1. one Cl atom replacing one O atom in amorphous In-Ga-Zn oxide (In:Ga:Zn atomic ratio 1:2:1), at an O site originally bonded to Ga at 1.95 Å, Ga at 1.98 Å, Zn at 2.03 Å, In at 2.16 Å: DD-PBE0 (remark: a learned potential made the glass; not checked against measurements; one site in one model; may include the glass's own relaxation) Fermi level, counted upwards from the conduction band minimum, at which the ion takes two electrons and parts into a neutral O vacancy and a distant ion (charge +1) 0.06 eV
2. CZr [Fm-3m], vacancy-mediated migration of In, on C's site, paired with a vacancy of C, rich limits set by the pure elements or spontaneous vacancies, ignoring other compounds: PBEsol on r2SCAN geometries (remark: the same calculation in r2SCAN missed its lab check; diffusion in real samples may be far faster) Q with thermal equilibrium vacancies (Zr-rich limit) 3.28 eV, Q with thermal equilibrium vacancies (C-rich limit) 4.24 eV
3. non-crystalline InGaZnO4, reaction Zn-O + H2 → Zn-H + H-O of one molecule with one Zn-O bond, at one 1.97 Å bond picked for a low transition state, with the attacked Zn bonded to 4 O, and the leaving O to 2 Zn and 2 In at angles of 84°, 113° and 166° to the bond, with the molecule beside it, before it reacts: r2SCAN+rVV10 (remark: a learned potential made the glass) net atomic charge on the attacked Zn (Bader) 1.28 e, q_Bader(leaving O) -1.28 e, net atomic charge of the molecule's attacking H from Bader analysis -0.01 e, net atomic charge of the transferred H from Bader analysis -0.01 e
4. TaC(001)/m-HfO2(001)/TaC(001) stack, Hf atom (bonded to 4 O at 2.02 to 2.18 Å and 1 C at 2.34 Å; 1.8 Å from the defect's centre; 2.4 Å into the monoclinic HfO2(001) from the electrode's outer plane) at an O vacancy (2.1 Å into the monoclinic HfO2(001) from the electrode's outer plane) in a stack: LAK ΔSCF on r2SCAN geometries (remark: atoms' shifts narrowly missed their lab check; one small model of the interface; the stack has a lower, rebuilt form; atoms move off their sites; without the defect, a final state screened by an electron from the metal, up to 1 eV under the poorly screened one; the frozen core made Hf's shifts 21% too large in test molecules) change in the same atom's Hf 4f binding energy on introducing the defect -0.30 eV
5. non-crystalline MgSiO3, one H2O molecule, at one cell's lowest site, centred 2.52 Å from the nearest atom of the undisturbed glass, closest contact H to O 1.73 Å, at rest: r2SCAN+rVV10 (remark: a learned potential made the glass; for the intact gas, which may also react with the glass) highest harmonic frequency of the guest (host atoms fixed) 3570 1/cm, 2nd highest harmonic eigenfrequency of the guest with the glass immobilised 3080 1/cm, harmonic wavenumber ν̃ of the 3rd highest guest mode in a rigid glass matrix 1600 1/cm, 4th highest harmonic frequency from the guest-only partial Hessian 920 1/cm, 5th highest harmonic frequency from the guest-only partial Hessian 790 1/cm, 6th highest harmonic frequency from the guest-only partial Hessian 640 1/cm
6. Y/P co-doped tetragonal HfO2 (P42/nmc) with 6.25% Y and 6.25% P on the cation sites, stress-free, one quasi-random Hf28Y2P2O64 cell: r²SCAN (remark: not checked against measurements; the tetragonal cell is distorted, and is tetragonal only on average) average high-frequency dielectric constant ε∞ 4.54
7. reaction H2* → 2 H* on Al/Co-terminated CoAl(110) precovered with 14.3 Al per nm², 0.91 nm² cell: RPBE//rev-vdW-DF2 (remark: an adsorbed state may be short-lived) activation barrier relative to the adsorbed reactant 0.70 eV
8. uncovered (111) face of palladium, intact adsorbed Hf(NMe2)4, coverage 0.95 per nm²: r2SCAN on r2SCAN+rVV10 geometries electron work function (EWF) with adsorbate 3.80 eV
9. GaN [P6_3mc], Ga vacancy at the perfect screw dislocation in the basal plane, Burgers vector 1/3⟨11-20⟩, line along ⟨11-20⟩, core structure: shuffle set, in the middle of a six-membered ring, one defect per 12.7 Å of line: HSE06 on r2SCAN geometries (remark: the same calculation in r2SCAN missed its lab check in Si; the core shifts or is rebuilt, so it depends on the defects' spacing) defect–dislocation interaction energy, attraction counted as positive, Fermi energy 0.16 eV above the valence band edge 4.73 eV, defect–dislocation interaction energy, attraction counted as positive, Fermi energy 2.98 eV above the valence band edge 2.09 eV
10. monoclinic HfO2 [P2_1/c], pair made of Ti at the Hf position and Ba at the Hf position, charge -1, spin 1/2, about C1 symmetry, nucleus: O with 1 O at 2.04 Å and 3 Hf at 2.11 to 2.23 Å, with the most spin: r2SCAN on HSE06 geometries (remark: this charge is never the stable one; in a test radical the isotropic part was over 25% off the all-electron value) ¹⁷O isotropic hyperfine coupling constant -104 MHz, ¹⁷O anisotropic hfi parameter (A∥ − a)/2 -92.8 MHz
11. amorphous ternary oxide containing gallium and zinc in a mole ratio of 1 to 1, O atom (bonded to 2 Ga and 1 Zn; 3.72 Å from the defect) at an O vacancy (charge +2; the missing O was bonded to 3 Ga; nearest metals Ga at 1.8 Å, Ga at 1.8 Å, Ga at 2.3 Å, Zn at 3.3 Å and Zn at 3.4 Å): r²SCAN (remark: not checked against measurements; a learned potential made the glass; includes a lasting rearrangement of the glass; without the cell's charged background, about 0.2 eV higher per unit of positive charge; with the core hole its sign may differ) O 1s BE shift (initial state only) vs. mean O BE of the defect-free film -0.18 eV, initial-state ΔBE(O 1s) vs. the same atom without the defect -0.05 eV
12. amorphous Ga2O3 (a-Ga2O3), O atom (bonded to 3 Ga; 2.89 Å from the defect) at an O vacancy (charge +2; the missing O was bonded to 3 Ga; nearest metals Ga at 2.1 Å, Ga at 2.1 Å, Ga at 2.2 Å, Ga at 3.1 Å and Ga at 3.1 Å): r²SCAN (remark: such values missed their lab check; a learned potential made the glass) ¹⁷O quadrupole coupling constant (C_Q) 5.79 MHz, quadrupolar asymmetry parameter ηQ 0.75
13. Si3N4 (amorphous, surface NH2: 4.3 nm⁻², surface NH: 4.3 nm⁻²), etch step (*N)3Si(NH2) + HCl(g) → (*N)3SiCl + NH3(g) (HCl replacing NH2), at the Si that starts bonded to N at 1.73, N at 1.73, N at 1.79 and N at 1.79 Å, whose 1.73 Å bond breaks, 1.16 nm² cell: r2SCAN+rVV10 (remark: not checked against measurements; its edge-sharing tetrahedra may be unusually reactive; one patch of a glass that a learned potential made; one site of one small amorphous model; the surface is metastable, as it has a lower form) overall reaction energy (isolated reactants to isolated products) -0.47 eV, reaction energy ΔEr (free reactants to adsorbed products, desorption excluded) -0.98 eV, desorption energy of the gas-phase product 0.51 eV
14. gas-phase protolysis Cu(P(CH3)3)(acac) + N2H4 → Cu(P(CH3)3)(NH2NH) + Hacac, Hacac: acetylacetone (enol), acac: acetylacetonate: ωB97X-D3(BJ) length of the reacting Cu–O bond in the first reactant 1.99 Å, Mayer bond order of the reacting Cu-O bond in the first reactant 0.83, Hirshfeld charge q_Cu in reactant 1 0.29 e, internuclear distance of the reacting H–N bond in the second reactant 1.02 Å, Mayer bond order in reactant 2 of the H–N bond involved in the reaction 0.99
15. the reaction Mo(acac)3* → Mo(acac)2* + acac* on Mo(110) precovered with 9.1 H per nm², 1.75 nm² cell, acac: acetylacetonate: harmonic transition-state theory on r2SCAN+rVV10//rev-vdW-DF2 (remark: the same calculation in rev-vdW-DF2 missed its lab check on clean surfaces' barriers; may be too fast, as any rise to the separated fragments isn't counted) log10 of the forward rate constant in s⁻¹ at 200 °C 8.0, log10 of the forward rate constant in s⁻¹ at 300 °C 8.9, log10 of the forward rate constant in s⁻¹ at 400 °C 9.5, common logarithm of the reaction probability per surface collision from the gas phase at 300 °C, layer blocking not included 0.0
16. hexagonal La2O3, pair made of Si at the La position and N at the O position, charge -2, at a 6-fold site of O, C1 but nearly Cs symmetry, local vibrational mode: the 2nd highest of 3, mainly a stretch of O-Si: r²SCAN mode kinetic energy fraction on O at 1.76 Å from the defect Si atom (higher value of 2 such neighbors) 0.43, proportion of the vibrational mode's kinetic energy localised on the silicon of the defect 0.34, mode KE fraction on one nearby O 0.04, fraction of the mode's kinetic energy on an O atom 1.76 Å from the defect's Si (smaller fraction of 2 such atoms) 0.04, vibration angle of the defect's Si atom with respect to the c-axis 64 degrees
17. reaction Al(iPr-amd)(C2H5)2* → Al(C2H5)2* + iPr-amd* on Al/Cu-terminated θ-CuAl2(101), iPr-amd: N,N'-diisopropylacetamidinate: rev-vdW-DF2 (remark: this method missed its lab check) activation barrier relative to the adsorbed reactant 0.14 eV, ETS − E(gas-phase reactant) -0.93 eV
18. monoclinic O2Zr [P2_1/c], pair made of H in an interstitial position and Mg at the Zr position, charge 0, spin 1/2, about C1 symmetry, nucleus: Zr with 7 O at 2.05 to 2.31 Å, 2.12 Å from the atom with the most spin: PBEsol on HSE06 geometries (remark: this charge is never the stable one; the isotropic part is numerically unsure by about 3 MHz; the isotropic part lacks core polarization) isotropic hyperfine parameter a for zirconium-91 7.20 MHz
19. (110) surface of tantalum carrying 0.8 F per nm² on the terrace, etch step *Ta + *F → TaF(g) (the Ta is an adatom, and takes F from the terrace), 1.23 nm² cell: transition-state theory on r2SCAN+rVV10 (remark: not checked against measurements; a higher saddle may lie on the way; the products lie above the transition state) log10 of the rate coefficient for barrier crossing in s⁻¹ at 25 °C -0.1, log10 of the rate coefficient for barrier crossing in s⁻¹ at 250 °C 5.6, log10 of the rate coefficient for barrier crossing in s⁻¹ at 600 °C 8.6
20. RuTi [Pm-3m], vacancy-mediated migration of Mn, on Ru's site, paired with a vacancy of Ru, rich limits set by the pure elements or spontaneous vacancies, ignoring other compounds: r²SCAN (remark: this method missed its lab check; an upper bound; diffusion in real samples may be far faster) Q with thermal equilibrium vacancies (Ru-rich limit) 7.15 eV, Q with thermal equilibrium vacancies (Ti-rich limit) 5.45 eV
21. Sb on B's site beside an adatom of H in free-standing monolayer h-BN: dielectric-dependent range-separated hybrid r2SCAN favored charge state with the Fermi energy at the gap centre 0.00 e, maximum stable charge state 1 e, q_min (stable charge states) -1 e
22. non-crystalline In–Ga–Zn oxide with [In]:[Ga]:[Zn] = 5:1:3, O atom (bonded to 3 In and 1 Zn; to 2 In and 1 Zn without the defect; 2.82 Å from the defect) at an O vacancy holding two H (charge +2; as one H on metal and a hydroxyl; the missing O was bonded to 2 In and 2 Zn; nearest metals In at 1.9 Å, Zn at 2.1 Å, Zn at 2.2 Å, In at 2.6 Å and Zn at 3.7 Å): HSE06 on r2SCAN geometries (remark: such values missed their lab check; a learned potential made the glass; the sign means little, as η is near 1) ¹⁷O quadrupole coupling constant (C_Q) 2.56 MHz
23. α-cristobalite SiO2(101) surface with 4.9 single silanol groups per nm², band of the O-H stretch of OH bonded to Hf (the 2nd highest in wavenumber of 3 such; one mode per cell) at the reacting site before the step Hf-O-H* + Ti(OMe)4 → Hf-O-Ti(OMe)3* + MeOH (earlier: HfCl4 binds at O-H and loses Cl as HCl, then H2O replaces the grafted group's Cl with OH, releasing HCl (three times)), 1.6 nm² cell: GGA-PBEsol average interatomic distance in the bonds that stretch 0.969 Å
24. α-Al2O3 [R-3c], C on O's site next to La on Al's site, charge -1, spin 1/2, about C1 symmetry, nucleus: O with 4 Al at 1.84 to 2.04 Å, 2.68 Å from the atom with the most spin: r2SCAN on HSE06 geometries oxygen-17 quadrupole coupling constant (QCC) 2.67 MHz, Voronoi spin population of the atom 0.040 electrons
25. cubic AsB, H in an interstitial position, charge +1, Cs symmetry, atom: the defect's H, with 1 B and 1 As as neighbours: r²SCAN valence angle ∠(B–H–As) 151 degrees
26. ClF3 on the unpassivated (10-10) face of wurtzite ZnO, coverage 0.75 per nm², intact: r2SCAN+rVV10 (remark: at best metastable, as a reacted form is lower in r2SCAN+rVV10) deformation energy of the substrate 0.62 eV, adsorbate preparation energy 0.79 eV, interaction energy of the deformed adsorbate and surface -3.56 eV, nonlocal dispersion component of E_ads -0.23 eV, zero-point energy change upon adsorption (ΔZPE) 0.01 eV, highest-frequency harmonic mode of the adsorbate 595 1/cm
27. second intermediate in the aqueous cleavage of the Si-N bond of Si(CH3)2(NH2)-NHSiH3 (a cluster model of SiCN) by H3PO4 with H3O⁺, 3 further explicit waters, etchant at 1 mol/L, its parts already together, associative path; at this point: adduct: B3LYP-D4/C-PCM Si–N distance to the leaving group 2.043 Å, new-bond length d(Si–O) 1.706 Å, angle between the newly bound group and the leaving group at the reaction center 85 degrees
28. a free-standing (001) film of 6 cation layers cut from polar orthorhombic (Pca21) Hf0.5Zr0.5O2, polar axis c, Hf and Zr in alternate planes, 1×2 cell, with 2 × (OH⁻ added on the positive face and H⁺ added on the negative face), doped with 2 Dy for Hf and 1 O vacancy per 53 Å² cell, dopants in the outermost cation layer at the polarization's negative face: r2SCAN on r2SCAN+rVV10 geometries (remark: not checked against measurements; includes a lasting rearrangement of the host) solution energy per dysprosium atom from bixbyite Dy2O3, releasing monoclinic HfO2 -0.362 eV per Dy
29. gas-phase ion-pair formation e⁻ + ScH(OiPr)2 → ScH(OiPr)⁺ + OiPr⁻ + e⁻: B2GP-PLYP-D3(BJ)//ωB97X-D3(BJ) (remark: not checked against measurements) 0 K thermochemical limit for the reaction 9.41 eV
30. bixbyite O3Y2, Sn at the Y position, on the Y site with 6 O neighbours at a mean 2.28 Å, net spin 1 μB at charge -2 and 0 μB at charge -3: r²SCAN (remark: one charge is never the lowest (negative U); such energies were too low in their lab check) vertical absorption energy for exciting an electron from the defect at charge -3 to the conduction band 0.95 eV
31. AlN, pair made of H in an interstitial position and Ga at the Al position, charge 0, spin 1/2, about Cs symmetry, nucleus: Al with 4 N at 1.90 to 1.92 Å and 1 H at 1.97 Å, 1.97 Å from the atom with the most spin, mean of 2 alike: DD-PBE0 on HSE06 geometries (remark: this charge is never the stable one; the isotropic part lacks core polarization) ²⁷Al isotropic hyperfine coupling constant -12.6 MHz, ²⁷Al anisotropic hyperfine constant b (A∥ = a + 2b) 1.35 MHz
32. GaP, pair made of H in an interstitial position and S at the P position, charge 0, C3v symmetry, atom: the defect's S, with 3 Ga as neighbours: r²SCAN on-site force constant along the stiffest axis (all other atoms fixed) 9.46 eV/Å², second-largest eigenvalue of the single-atom Hessian (all other atoms frozen) 9.46 eV/Å², self-force constant along the softest principal axis with the rest of the lattice frozen 5.17 eV/Å²